First-principles data

DFT-r2SCAN predicts that Rb2Sr(CO3)2 [R-3m] has an energy of formation of -2.14 eV per atom.
DFT-r2SCAN gives ThYbLa2 [P4/mmm, #123] an energy of formation of 0.06 eV per atom.
DFT-r2SCAN predicts that rosiaite (lead metaantimonate) has an energy of formation of -1.55 eV per atom.
vdW-DF3-opt2 gives K3HTe [Pm-3m, #221] an energy of formation of -0.77 eV per atom.
DFT-r2SCAN gives NpGd2O6 [Immm, #71] an energy of formation of -3.48 eV per atom.
DFT-r2SCAN predicts that Mg3Ir [P63/mmc] has an energy of formation of -0.33 eV per atom.
r²SCAN+D4 predicts that Sb4Br3 [P-1] has an energy of formation of -0.34 eV per atom.
DFT-r2SCAN gives In2Sr3P4 [Pnnm, #58] an energy of formation of -1.02 eV per atom.
r²SCAN+rVV10 gives InAlTe3 [R3m] an energy of formation of -0.43 eV per atom.
DFT-r2SCAN predicts that W3Cd2Cs2O12 [P3, #143] has an energy of formation of -2.10 eV per atom.
In the lab, PbI2 (P-3m1) shows a formation enthalpy of -41.77 kcal/mol, or -0.6038 eV/atom (298 K). r²SCAN+rVV10 predicts that PbI2 [Pnma] has an energy of formation of -0.71 eV per atom.
DFT-r2SCAN gives TaNa2H5 [R-3m, #166] an energy of formation of -0.19 eV per atom.
DFT-r2SCAN predicts that strontium metatantalate (SrTa2O6) [P-31m, #162] has an energy of formation of -3.26 eV per atom.
r²SCAN+rVV10 gives Bi4Pb3Ba [P4/mmm, #123] an energy of formation of -0.22 eV per atom.
DFT-PBEsol gives Na5As2H [R3m, #160] an energy of formation of -0.34 eV per atom.
DFT-r2SCAN predicts that Rh2CaSi2 [I4/mmm, #139] has an energy of formation of -1.05 eV per atom.